First-principles data

Q: What does r2SCAN give for Cd3Cl8K3O (P1, triclinic) (closely spaced impurity pair) (remark: doubtful: it includes the strain energy of another functional's geometry)?
A: The pair interaction energy E_int (negative values indicate attraction) is 0.517 eV.

Task: estimate the SCAN+rVV10 result for a 2D form of Se2Si (P-4m2, tetragonal) (3 layers thick).
Answer: ionization potential 5.10 eV

Q: What does r2SCAN give for As incorporated on the In sublattice (site 1 of 2) in bixbyite In2O3 (substitution level 1/16)?
A: The energy of substitution is 2.95 eV.

Q: What does HSE06 give for the (010) surface of intermetallic Ti5Nb (Amm2, orthorhombic) (film 4.9 angstroms in thickness) (remark: doubtful: it includes the strain energy of another functional's geometry)?
A: The surface energy σ is 1.96 J/m^2.

Task: estimate the HSEsol result for HfS3Se3Sn2 (R3, rhombohedral).
Answer: calculated bandgap energy 1.08 eV

Q: What does HSE06 give for Cu8Mg4S4SbSi4Te11 (Cm, monoclinic)?
A: The calculated largest energy gap near the Fermi level is 1.464 eV and the calculated HOMO-LUMO gap is 0.000 eV.

Task: estimate the r²SCAN+D3(BJ) result for B19 VPt (Pmma).
Answer: calculated bandgap energy 0.00 eV

Task: estimate the PBEsol+D3(BJ)+U result for BeSeTe3Zn3 (Cm, monoclinic).
Answer: hole effective mass mh* harmonically averaged over directions 0.309 m_e

Q: What does HSE06 give for Sn incorporated on the Ga sublattice (site 1 of 3) in AsGa3In3P5 (Pm, monoclinic) (substitution level 1/6) (remark: doubtful)?
A: The calculated largest energy gap near the Fermi level is 0.738 eV.

Q: What does PBEsol+DMFT give for the (010) surface of barium molybdenum fluoride (BaMo2F8) (Immm, orthorhombic) (film 8.3 angstroms in thickness) (remark: not the ground state)?
A: The largest lasting magnetic moment of any d shell in the paramagnetic regime is 2.879 Bohr magnetons and the maximum instantaneous local moment of a d shell is 2.971 Bohr magnetons.

Task: estimate the r²SCAN+rVV10 result for a 2D form of rhombohedral Cl3Cr (R-3, rhombohedral) (1-layer slab).
Answer: CBM depth below vacuum 4.89 eV

Q: What does MACE-MPA-0 (machine-learned potential) give for cobalt aluminum boride (Co8Al3B) (P422, tetragonal)?
A: The B0 is 164 GPa.